Within LAK on r²SCAN geometries, Bi-doped SiGe (F-43m, 7.3×10²⁰ cm⁻³, 3.12% of Ge sites substituted) (ordered alloy, periodic array of neutral dopants, at the undoped r2SCAN lattice, no spin-orbit coupling) (remark: not checked against measurements) is found to have a spectral weight retained by the unfolded band at EF of 65 %, a Bi-projected weight of the band at EF of 9.2 % and a projected weight of the undoped band on the atom to be replaced, at the Fermi surface of 1.7 %.
3C-SiC (space group F-43m) doped with 3.0×10²¹ cm⁻³ Te occupying 6.25% of the C sites (periodic array of neutral dopants, at the undoped r2SCAN lattice, no spin-orbit coupling) was studied in HSE06 on r²SCAN geometries (remark: not checked against measurements), where its spectral weight retained by the unfolded band at EF equals 69 %, its Te-projected weight of the band at EF equals 7.7 % and its projected weight of the undoped band on the atom to be replaced, at the Fermi surface equals 1.4 %.
Within TASK on r²SCAN geometries, GaAs (F-43m) with Sn on 6.25% of the Ga sites (1.4×10²¹ cm⁻³) (periodic array of neutral dopants, at the undoped r2SCAN lattice, no spin-orbit coupling) (remark: not checked against measurements) is found to have a spectral weight retained by the unfolded band at EF of 60 %, a Sn-projected weight of the band at EF of 18 % and a projected weight of the undoped band on the atom to be replaced, at the Fermi surface of 3.9 %.